With AMSET without the carriers' screening of phonons (r2SCAN's bands fitted to HSE06's, with spin-orbit coupling), we obtain for Ba₄In₂Te₂Se₅ in P4/mbm a fraction of electron scattering due to polar phonons in the pure crystal at 600 K of 94 %, an AMSET n-type PF_best/PF_worst at 600 K and the optimal doping for the best axis of 4.0, a (S²σ)_max along the best-performing axis (n-type, T = 600 K, AMSET) of 4.4 μW/(cm K²), an electrical conductivity σ calculated with AMSET for 10¹⁹ cm⁻³ electron doping at 600 K of 1 S/cm and a μn from AMSET at 600 K and 10¹⁹ electrons/cm³ of 1 cm²/Vs.
Calculations on α-KNO₃ in Pnma with AMSET without the carriers' screening of phonons (r2SCAN's bands fitted to HSE06's, with spin-orbit coupling) yield a fraction of electron scattering due to polar phonons in the pure crystal at 600 K of 99 %, an AMSET n-type PF_best/PF_worst at 600 K and the optimal doping for the best axis of 2.6, a (S²σ)_max along the best-performing axis (n-type, T = 600 K, AMSET) of 0.8 μW/(cm K²), an electrical conductivity σ calculated with AMSET for 10¹⁹ cm⁻³ electron doping at 600 K of 1 S/cm and a μn from AMSET at 600 K and 10¹⁹ electrons/cm³ of 0.0 cm²/Vs.
With AMSET without the carriers' screening of phonons (r2SCAN's bands fitted to HSE06's, with spin-orbit coupling), we obtain for zinc-blende InP in F-43m a fraction of electron scattering due to polar phonons in the pure crystal at 600 K of 95 %, an AMSET n-type PF_best/PF_worst at 600 K and the optimal doping for the best axis of 1.0, a (S²σ)_max along the best-performing axis (n-type, T = 600 K, AMSET) of 8.3 μW/(cm K²), an electrical conductivity σ calculated with AMSET for 10¹⁹ cm⁻³ electron doping at 600 K of 571 S/cm and a μn from AMSET at 600 K and 10¹⁹ electrons/cm³ of 356 cm²/Vs.
With AMSET without the carriers' screening of phonons (r2SCAN's bands fitted to HSE06's, with spin-orbit coupling), we obtain for stannite Cu2ZnGeS4 in I-42m a fraction of electron scattering due to polar phonons in the pure crystal at 600 K of 93 %, an AMSET n-type PF_best/PF_worst at 600 K and the optimal doping for the best axis of 1.6, a (S²σ)_max along the best-performing axis (n-type, T = 600 K, AMSET) of 10.9 μW/(cm K²), an electrical conductivity σ calculated with AMSET for 10¹⁹ cm⁻³ electron doping at 600 K of 135 S/cm and a μn from AMSET at 600 K and 10¹⁹ electrons/cm³ of 84 cm²/Vs.
With AMSET without the carriers' screening of phonons (r2SCAN's bands fitted to HSE06's, with spin-orbit coupling), we obtain for Cu₂CdO₄ in I4₁/a a fraction of electron scattering due to polar phonons in the pure crystal at 600 K of 98 %, an AMSET n-type PF_best/PF_worst at 600 K and the optimal doping for the best axis of 1.5, a (S²σ)_max along the best-performing axis (n-type, T = 600 K, AMSET) of 15.4 μW/(cm K²), an electrical conductivity σ calculated with AMSET for 10¹⁹ cm⁻³ electron doping at 600 K of 14 S/cm and a μn from AMSET at 600 K and 10¹⁹ electrons/cm³ of 9 cm²/Vs.
With AMSET without the carriers' screening of phonons (r2SCAN's bands fitted to HSE06's, with spin-orbit coupling), we obtain for Cs₃Bi₇Se₁₂ in Cm a fraction of electron scattering due to polar phonons in the pure crystal at 600 K of 94 %, an AMSET n-type PF_best/PF_worst at 600 K and the optimal doping for the best axis of 102.1, a (S²σ)_max along the best-performing axis (n-type, T = 600 K, AMSET) of 5.5 μW/(cm K²), an electrical conductivity σ calculated with AMSET for 10¹⁹ cm⁻³ electron doping at 600 K of 33 S/cm and a μn from AMSET at 600 K and 10¹⁹ electrons/cm³ of 21 cm²/Vs.
With AMSET without the carriers' screening of phonons (r2SCAN's bands fitted to HSE06's, with spin-orbit coupling), we obtain for AuAsS in Pca2₁ a fraction of electron scattering due to polar phonons in the pure crystal at 600 K of 89 %, an AMSET n-type PF_best/PF_worst at 600 K and the optimal doping for the best axis of 4.9, a (S²σ)_max along the best-performing axis (n-type, T = 600 K, AMSET) of 48.8 μW/(cm K²), an electrical conductivity σ calculated with AMSET for 10¹⁹ cm⁻³ electron doping at 600 K of 136 S/cm and a μn from AMSET at 600 K and 10¹⁹ electrons/cm³ of 85 cm²/Vs.
Calculations on La₃Au₃Sb₄ in I-43d with AMSET without the carriers' screening of phonons (r2SCAN's bands fitted to HSE06's, with spin-orbit coupling) yield a fraction of electron scattering due to polar phonons in the pure crystal at 600 K of 97 %, an AMSET n-type PF_best/PF_worst at 600 K and the optimal doping for the best axis of 1.0, a (S²σ)_max along the best-performing axis (n-type, T = 600 K, AMSET) of 68.5 μW/(cm K²), an electrical conductivity σ calculated with AMSET for 10¹⁹ cm⁻³ electron doping at 600 K of 258 S/cm and a μn from AMSET at 600 K and 10¹⁹ electrons/cm³ of 161 cm²/Vs.
With AMSET without the carriers' screening of phonons (r2SCAN's bands fitted to HSE06's, with spin-orbit coupling), we obtain for Bi₂OS₂ in P4/nmm a fraction of electron scattering due to polar phonons in the pure crystal at 600 K of 94 %, an AMSET n-type PF_best/PF_worst at 600 K and the optimal doping for the best axis of 974.3, a (S²σ)_max along the best-performing axis (n-type, T = 600 K, AMSET) of 24.7 μW/(cm K²), an electrical conductivity σ calculated with AMSET for 10¹⁹ cm⁻³ electron doping at 600 K of 80 S/cm and a μn from AMSET at 600 K and 10¹⁹ electrons/cm³ of 50 cm²/Vs.
Calculations on Sr₅P₈ in C2/m with AMSET without the carriers' screening of phonons (r2SCAN's bands fitted to HSE06's, with spin-orbit coupling) yield a fraction of electron scattering due to polar phonons in the pure crystal at 600 K of 96 %, an AMSET n-type PF_best/PF_worst at 600 K and the optimal doping for the best axis of 2.8, a (S²σ)_max along the best-performing axis (n-type, T = 600 K, AMSET) of 13.0 μW/(cm K²), an electrical conductivity σ calculated with AMSET for 10¹⁹ cm⁻³ electron doping at 600 K of 13 S/cm and a μn from AMSET at 600 K and 10¹⁹ electrons/cm³ of 8 cm²/Vs.
Calculations on Cu2InAlSe2S2 in P1 with AMSET without the carriers' screening of phonons (r2SCAN's bands fitted to HSE06's, with spin-orbit coupling) yield a fraction of electron scattering due to polar phonons in the pure crystal at 600 K of 95 %, an AMSET n-type PF_best/PF_worst at 600 K and the optimal doping for the best axis of 1.2, a (S²σ)_max along the best-performing axis (n-type, T = 600 K, AMSET) of 6.5 μW/(cm K²), an electrical conductivity σ calculated with AMSET for 10¹⁹ cm⁻³ electron doping at 600 K of 169 S/cm and a μn from AMSET at 600 K and 10¹⁹ electrons/cm³ of 106 cm²/Vs.
With AMSET without the carriers' screening of phonons (r2SCAN's bands fitted to HSE06's, with spin-orbit coupling), we obtain for MgBeSe2 in I-42d a fraction of electron scattering due to polar phonons in the pure crystal at 600 K of 97 %, an AMSET n-type PF_best/PF_worst at 600 K and the optimal doping for the best axis of 1.0, a (S²σ)_max along the best-performing axis (n-type, T = 600 K, AMSET) of 5.2 μW/(cm K²), an electrical conductivity σ calculated with AMSET for 10¹⁹ cm⁻³ electron doping at 600 K of 45 S/cm and a μn from AMSET at 600 K and 10¹⁹ electrons/cm³ of 28 cm²/Vs.
Calculations on AuSbSe in Pca21 with AMSET without the carriers' screening of phonons (r2SCAN's bands fitted to HSE06's, with spin-orbit coupling) yield a fraction of electron scattering due to polar phonons in the pure crystal at 600 K of 92 %, an AMSET n-type PF_best/PF_worst at 600 K and the optimal doping for the best axis of 1.7, a (S²σ)_max along the best-performing axis (n-type, T = 600 K, AMSET) of 48.1 μW/(cm K²), an electrical conductivity σ calculated with AMSET for 10¹⁹ cm⁻³ electron doping at 600 K of 307 S/cm and a μn from AMSET at 600 K and 10¹⁹ electrons/cm³ of 192 cm²/Vs.
Calculations on Li₂CuSb in F-43m with AMSET without the carriers' screening of phonons (r2SCAN's bands fitted to HSE06's, with spin-orbit coupling) yield a fraction of electron scattering due to polar phonons in the pure crystal at 600 K of 87 %, an AMSET n-type PF_best/PF_worst at 600 K and the optimal doping for the best axis of 1.0, a (S²σ)_max along the best-performing axis (n-type, T = 600 K, AMSET) of 26.5 μW/(cm K²), an electrical conductivity σ calculated with AMSET for 10¹⁹ cm⁻³ electron doping at 600 K of 75 S/cm and a μn from AMSET at 600 K and 10¹⁹ electrons/cm³ of 47 cm²/Vs.
With AMSET without the carriers' screening of phonons (r2SCAN's bands fitted to HSE06's, with spin-orbit coupling), we obtain for Sr₃Al₂As₄ in C2/c a fraction of electron scattering due to polar phonons in the pure crystal at 600 K of 98 %, an AMSET n-type PF_best/PF_worst at 600 K and the optimal doping for the best axis of 1.4, a (S²σ)_max along the best-performing axis (n-type, T = 600 K, AMSET) of 10.3 μW/(cm K²), an electrical conductivity σ calculated with AMSET for 10¹⁹ cm⁻³ electron doping at 600 K of 14 S/cm and a μn from AMSET at 600 K and 10¹⁹ electrons/cm³ of 9 cm²/Vs.
Calculations on wurtzite CdTe in P63mc with AMSET without the carriers' screening of phonons (r2SCAN's bands fitted to HSE06's, with spin-orbit coupling) yield a fraction of electron scattering due to polar phonons in the pure crystal at 600 K of 95 %, an AMSET n-type PF_best/PF_worst at 600 K and the optimal doping for the best axis of 1.2, a (S²σ)_max along the best-performing axis (n-type, T = 600 K, AMSET) of 5.0 μW/(cm K²), an electrical conductivity σ calculated with AMSET for 10¹⁹ cm⁻³ electron doping at 600 K of 265 S/cm and a μn from AMSET at 600 K and 10¹⁹ electrons/cm³ of 166 cm²/Vs.
With r2SCAN, we obtain for HgBeTe₂ in I-42d (temperature: 600, carriers: electrons, doping: 19) a fraction of electron scattering due to polar phonons in the pure crystal at 600 K of 91 %, a 1/τ_POP (electrons, pure crystal, 600 K) of 139.1 per ps, an electrical conductivity σ calculated with AMSET for 10¹⁹ cm⁻³ electron doping at 600 K of 46 S/cm, a deformation potential constant E1 for electrons of 3.3 eV, an ε∞ used in AMSET of 9.5 and an AMSET input static dielectric constant ε0 of 15.1.
With AMSET without the carriers' screening of phonons (r2SCAN's bands fitted to HSE06's, with spin-orbit coupling), we obtain for CuCd2AlSe2S2 in Cm a fraction of electron scattering due to polar phonons in the pure crystal at 600 K of 95 %, an AMSET n-type PF_best/PF_worst at 600 K and the optimal doping for the best axis of 1.3, a (S²σ)_max along the best-performing axis (n-type, T = 600 K, AMSET) of 4.1 μW/(cm K²), an electrical conductivity σ calculated with AMSET for 10¹⁹ cm⁻³ electron doping at 600 K of 93 S/cm and a μn from AMSET at 600 K and 10¹⁹ electrons/cm³ of 58 cm²/Vs.
With AMSET without the carriers' screening of phonons (r2SCAN's bands fitted to HSE06's, with spin-orbit coupling), we obtain for Ag₂In₂TeS₃ in C2 a fraction of electron scattering due to polar phonons in the pure crystal at 600 K of 93 %, an AMSET n-type PF_best/PF_worst at 600 K and the optimal doping for the best axis of 1.1, a (S²σ)_max along the best-performing axis (n-type, T = 600 K, AMSET) of 5.0 μW/(cm K²), an electrical conductivity σ calculated with AMSET for 10¹⁹ cm⁻³ electron doping at 600 K of 176 S/cm and a μn from AMSET at 600 K and 10¹⁹ electrons/cm³ of 110 cm²/Vs.
With AMSET without the carriers' screening of phonons (r2SCAN's bands fitted to HSE06's, with spin-orbit coupling), we obtain for BiIrS in P2₁3 a fraction of electron scattering due to polar phonons in the pure crystal at 600 K of 87 %, an AMSET n-type PF_best/PF_worst at 600 K and the optimal doping for the best axis of 1.0, a (S²σ)_max along the best-performing axis (n-type, T = 600 K, AMSET) of 76.9 μW/(cm K²), an electrical conductivity σ calculated with AMSET for 10¹⁹ cm⁻³ electron doping at 600 K of 53 S/cm and a μn from AMSET at 600 K and 10¹⁹ electrons/cm³ of 33 cm²/Vs.
Calculations on CsK(BH4)2 in R-3m with AMSET without the carriers' screening of phonons (r2SCAN's bands fitted to HSE06's, with spin-orbit coupling) yield a fraction of electron scattering due to polar phonons in the pure crystal at 600 K of 99 %, an AMSET n-type PF_best/PF_worst at 600 K and the optimal doping for the best axis of 1.2, a (S²σ)_max along the best-performing axis (n-type, T = 600 K, AMSET) of 3.9 μW/(cm K²), an electrical conductivity σ calculated with AMSET for 10¹⁹ cm⁻³ electron doping at 600 K of 5 S/cm and a μn from AMSET at 600 K and 10¹⁹ electrons/cm³ of 3 cm²/Vs.
With AMSET without the carriers' screening of phonons (r2SCAN's bands fitted to HSE06's, with spin-orbit coupling), we obtain for Ca₉Sn₃O₂ in P-3m1 a fraction of electron scattering due to polar phonons in the pure crystal at 600 K of 97 %, an AMSET n-type PF_best/PF_worst at 600 K and the optimal doping for the best axis of 1.0, a (S²σ)_max along the best-performing axis (n-type, T = 600 K, AMSET) of 17.3 μW/(cm K²), an electrical conductivity σ calculated with AMSET for 10¹⁹ cm⁻³ electron doping at 600 K of 222 S/cm and a μn from AMSET at 600 K and 10¹⁹ electrons/cm³ of 138 cm²/Vs.
With AMSET without the carriers' screening of phonons (r2SCAN's bands fitted to HSE06's, with spin-orbit coupling), we obtain for Ta₂Pd₃Se₈ in Pbam a fraction of electron scattering due to polar phonons in the pure crystal at 600 K of 91 %, an AMSET n-type PF_best/PF_worst at 600 K and the optimal doping for the best axis of 4.0, a (S²σ)_max along the best-performing axis (n-type, T = 600 K, AMSET) of 47.6 μW/(cm K²), an electrical conductivity σ calculated with AMSET for 10¹⁹ cm⁻³ electron doping at 600 K of 71 S/cm and a μn from AMSET at 600 K and 10¹⁹ electrons/cm³ of 44 cm²/Vs.
With AMSET without the carriers' screening of phonons (r2SCAN's bands fitted to HSE06's, with spin-orbit coupling), we obtain for Cu2CdGeSe2S2 in C2 a fraction of electron scattering due to polar phonons in the pure crystal at 600 K of 94 %, an AMSET n-type PF_best/PF_worst at 600 K and the optimal doping for the best axis of 1.1, a (S²σ)_max along the best-performing axis (n-type, T = 600 K, AMSET) of 7.6 μW/(cm K²), an electrical conductivity σ calculated with AMSET for 10¹⁹ cm⁻³ electron doping at 600 K of 282 S/cm and a μn from AMSET at 600 K and 10¹⁹ electrons/cm³ of 176 cm²/Vs.
Calculations on InTe in P63/mmc with AMSET without the carriers' screening of phonons (r2SCAN's bands fitted to HSE06's, with spin-orbit coupling) yield a fraction of electron scattering due to polar phonons in the pure crystal at 600 K of 92 %, an AMSET n-type PF_best/PF_worst at 600 K and the optimal doping for the best axis of 1.3, a (S²σ)_max along the best-performing axis (n-type, T = 600 K, AMSET) of 28.6 μW/(cm K²), an electrical conductivity σ calculated with AMSET for 10¹⁹ cm⁻³ electron doping at 600 K of 127 S/cm and a μn from AMSET at 600 K and 10¹⁹ electrons/cm³ of 80 cm²/Vs.
With AMSET without the carriers' screening of phonons (r2SCAN's bands fitted to HSE06's, with spin-orbit coupling), we obtain for Na₂SnS₃ in Cmc2₁ a fraction of electron scattering due to polar phonons in the pure crystal at 600 K of 93 %, an AMSET n-type PF_best/PF_worst at 600 K and the optimal doping for the best axis of 2.0, a (S²σ)_max along the best-performing axis (n-type, T = 600 K, AMSET) of 2.1 μW/(cm K²), an electrical conductivity σ calculated with AMSET for 10¹⁹ cm⁻³ electron doping at 600 K of 15 S/cm and a μn from AMSET at 600 K and 10¹⁹ electrons/cm³ of 9 cm²/Vs.
Calculations on ScInSe2 in R-3m with AMSET without the carriers' screening of phonons (r2SCAN's bands fitted to HSE06's, with spin-orbit coupling) yield a fraction of electron scattering due to polar phonons in the pure crystal at 600 K of 96 %, an AMSET n-type PF_best/PF_worst at 600 K and the optimal doping for the best axis of 6.0, a (S²σ)_max along the best-performing axis (n-type, T = 600 K, AMSET) of 19.5 μW/(cm K²), an electrical conductivity σ calculated with AMSET for 10¹⁹ cm⁻³ electron doping at 600 K of 14 S/cm and a μn from AMSET at 600 K and 10¹⁹ electrons/cm³ of 9 cm²/Vs.
With AMSET without the carriers' screening of phonons (r2SCAN's bands fitted to HSE06's, with spin-orbit coupling), we obtain for CuAlTe2 in I-42d a fraction of electron scattering due to polar phonons in the pure crystal at 600 K of 84 %, an AMSET n-type PF_best/PF_worst at 600 K and the optimal doping for the best axis of 1.3, a (S²σ)_max along the best-performing axis (n-type, T = 600 K, AMSET) of 64.2 μW/(cm K²), an electrical conductivity σ calculated with AMSET for 10¹⁹ cm⁻³ electron doping at 600 K of 80 S/cm and a μn from AMSET at 600 K and 10¹⁹ electrons/cm³ of 50 cm²/Vs.
With AMSET without the carriers' screening of phonons (r2SCAN's bands fitted to HSE06's, with spin-orbit coupling), we obtain for GaN a fraction of electron scattering due to polar phonons in the pure crystal at 600 K of 94 %, an AMSET n-type PF_best/PF_worst at 600 K and the optimal doping for the best axis of 1.1, a (S²σ)_max along the best-performing axis (n-type, T = 600 K, AMSET) of 4.2 μW/(cm K²), an electrical conductivity σ calculated with AMSET for 10¹⁹ cm⁻³ electron doping at 600 K of 143 S/cm and a μn from AMSET at 600 K and 10¹⁹ electrons/cm³ of 89 cm²/Vs.
Calculations on Ba₂GaGeP in P2₁/m with AMSET without the carriers' screening of phonons (r2SCAN's bands fitted to HSE06's, with spin-orbit coupling) yield a fraction of electron scattering due to polar phonons in the pure crystal at 600 K of 92 %, an AMSET n-type PF_best/PF_worst at 600 K and the optimal doping for the best axis of 4.5, a (S²σ)_max along the best-performing axis (n-type, T = 600 K, AMSET) of 32.5 μW/(cm K²), an electrical conductivity σ calculated with AMSET for 10¹⁹ cm⁻³ electron doping at 600 K of 39 S/cm and a μn from AMSET at 600 K and 10¹⁹ electrons/cm³ of 24 cm²/Vs.
Calculations on BaCuScS3 in Cmcm with AMSET without the carriers' screening of phonons (r2SCAN's bands fitted to HSE06's, with spin-orbit coupling) yield a fraction of electron scattering due to polar phonons in the pure crystal at 600 K of 100 %, an AMSET n-type PF_best/PF_worst at 600 K and the optimal doping for the best axis of 3.9, a (S²σ)_max along the best-performing axis (n-type, T = 600 K, AMSET) of 7.4 μW/(cm K²), an electrical conductivity σ calculated with AMSET for 10¹⁹ cm⁻³ electron doping at 600 K of 15 S/cm and a μn from AMSET at 600 K and 10¹⁹ electrons/cm³ of 10 cm²/Vs.
With AMSET without the carriers' screening of phonons (r2SCAN's bands fitted to HSE06's, with spin-orbit coupling), we obtain for SrMg2P2 in P-3m1 a fraction of electron scattering due to polar phonons in the pure crystal at 600 K of 96 %, an AMSET n-type PF_best/PF_worst at 600 K and the optimal doping for the best axis of 4.0, a (S²σ)_max along the best-performing axis (n-type, T = 600 K, AMSET) of 25.5 μW/(cm K²), an electrical conductivity σ calculated with AMSET for 10¹⁹ cm⁻³ electron doping at 600 K of 35 S/cm and a μn from AMSET at 600 K and 10¹⁹ electrons/cm³ of 22 cm²/Vs.